Calculated properties

* Rb2VCl3F [Immm], +1.6% axial strain in the [001] direction: PBEsol+U (remark: not the ground state) highest spin magnetic moment among all atomic sites 2.705 μB
* LiFe2IO6 [R3]: vdW-DF2 highest spin magnetic moment among all atomic sites 3.646 μB